Calculated properties

r2SCAN on r2SCAN+rVV10 geometries predicts that a C atom (in C3H7Cl2Si; bonded to 2 H, C and Si) of reacted Si(nPr)Cl3 (split into C3H7Cl2Si (on Hf and O) and Cl (on Hf)) on hydroxylated (-111) surface of monoclinic HfO2 with 2.3 terminal and 2.3 bridging OH groups per nm² (coverage 0.76 × 10¹⁴ cm⁻²) (remark: other products may be lower) has an initial-state Bader charge of C (no core hole) of -0.73 e, an atoms-in-molecules (AIM) charge on C with the core vacancy present and its charge counted of -1.40 e and a gain in QTAIM electron population of the adsorbate due to the core hole (exaggerates the charge transfer) of 0.15. r2SCAN on r2SCAN+rVV10 geometries predicts that a C atom (bonded to 3 H and Si; one of 3 alike) of intact adsorbed SiMe3Cl on clean RuAl(110) (coverage 1.00 × 10¹⁴ cm⁻²) (remark: at best metastable, as a reacted form is lower) has an initial-state Bader charge of C (no core hole) of -0.73 e and a difference between the highest and lowest initial-state C 1s shifts of like atoms of 0.22 eV. r2SCAN on r2SCAN+rVV10 geometries gives a C atom (bonded to 3 H and Al; C-Al 1.95 Å) of intact adsorbed AlMe3 on clean amorphous InGaZnO4 surface (coverage 0.86 × 10¹⁴ cm⁻²) (remark: one small patch, and a learned potential made the glass; at best metastable, as a reacted form is lower) an initial-state Bader charge of C (no core hole) of -0.74 e, an atoms-in-molecules (AIM) charge on C with the core vacancy present and its charge counted of -1.34 e and a gain in QTAIM electron population of the adsorbate due to the core hole (exaggerates the charge transfer) of 0.15. r²SCAN predicts that a C_Si-Cu_i pair in quartz (silicon dioxide) (P3221, trigonal) (charge +1, atom: C with 4 O at 1.36 to 1.45 Å, part of the defect) has a ground-state partial charge on carbon from Bader analysis of 2.30 e. r²SCAN gives a C_Si-P_Si pair in beta-trisilicon tetranitride (P63/m, hexagonal) (charge -3, atom: C with 2 N at 1.50 to 1.53 Å, 1 P at 1.79 Å and 1 Si at 1.90 Å, part of the defect) a ground-state partial charge on carbon from Bader analysis of -0.55 e. r2SCAN on r2SCAN+rVV10 geometries predicts that a C atom (in CHF2; bonded to H and 2 F, and to Si of the surface) of reacted CF2 (turned into CHF2 (with H from the slab, on Si)) on H-covered Si(100)-p(2×1) with all dimers doubly occupied (one H per dimer Si) (coverage 0.85 × 10¹⁴ cm⁻²) (remark: other products may be lower) has an initial-state Bader charge of C (no core hole) of 0.59 e, an atoms-in-molecules (AIM) charge on C with the core vacancy present and its charge counted of -0.01 e and a gain in QTAIM electron population of the adsorbate due to the core hole (exaggerates the charge transfer) of 0.33. r2SCAN on r2SCAN+rVV10 geometries predicts that a C atom (bonded to 2 H, C and S) of intact adsorbed BuSH on clean NiAl(110) (coverage 1.08 × 10¹⁴ cm⁻²) has an initial-state Bader charge of C (no core hole) of -0.13 e, an atoms-in-molecules (AIM) charge on C with the core vacancy present and its charge counted of -1.07 e and a gain in QTAIM electron population of the adsorbate due to the core hole (exaggerates the charge transfer) of 0.60. r2SCAN on r2SCAN+rVV10 geometries predicts that a C atom (bonded to 2 O, and to 2 Mo of the surface) of intact adsorbed CO2 on bare Mo(110) surface (coverage 0.89 × 10¹⁴ cm⁻²) (remark: at best metastable, as a reacted form is lower) has an initial-state Bader charge of C (no core hole) of 0.80 e, an atoms-in-molecules (AIM) charge on C with the core vacancy present and its charge counted of -0.03 e and a gain in QTAIM electron population of the adsorbate due to the core hole (exaggerates the charge transfer) of 0.99. r2SCAN on r2SCAN+rVV10 geometries predicts that a C atom (bonded to 3 H and C; one of 2 alike) of gaseous hexane (in the isolated-molecule limit) has an initial-state Bader charge of C (no core hole) of -0.03 e and an atoms-in-molecules (AIM) charge on C with the core vacancy present and its charge counted of -1.10 e. r2SCAN on r2SCAN+rVV10 geometries predicts that a C atom (in C6H5S; bonded to 2 C and S, and to Ru of the surface) of reacted PhSH (split into C6H5S (on Ru) and H (on Ru)) on bare Ru(0001) surface (coverage 0.99 × 10¹⁴ cm⁻²) (remark: other products may be lower) has an initial-state Bader charge of C (no core hole) of -0.23 e, an atoms-in-molecules (AIM) charge on C with the core vacancy present and its charge counted of -1.19 e and a gain in QTAIM electron population of the adsorbate due to the core hole (exaggerates the charge transfer) of 0.93. r2SCAN on r2SCAN+rVV10 geometries gives a C atom (bonded to 3 H and N; one of 3 alike) of intact adsorbed NMe3 on clean TiN(100) (coverage 0.86 × 10¹⁴ cm⁻²) (remark: the hole is probably overscreened in this small cell) an atoms-in-molecules (AIM) charge on C with the core vacancy present and its charge counted of -0.84 e and a gain in QTAIM electron population of the adsorbate due to the core hole (exaggerates the charge transfer) of 0.56. r2SCAN on r2SCAN+rVV10 geometries gives a C atom (bonded to 3 H and O) of intact adsorbed SiMe3(OMe) on Ir(111)-(2×2) with 0.25 ML of O in fcc sites (coverage 0.98 × 10¹⁴ cm⁻²) (remark: a bond of the surface opens) an initial-state Bader charge of C (no core hole) of 0.41 e, an atoms-in-molecules (AIM) charge on C with the core vacancy present and its charge counted of -0.59 e and a gain in QTAIM electron population of the adsorbate due to the core hole (exaggerates the charge transfer) of 0.34.